Computed values

single Y atom on freestanding pristine monolayer 1T-HfSe2, at the first-order saddle point of the penetration path | r2SCAN+rVV10 (remark: the spin state depends on the k-mesh) | Hirshfeld spin moment of Y 0.01 μ_B | total magnetic moment 1 μ_B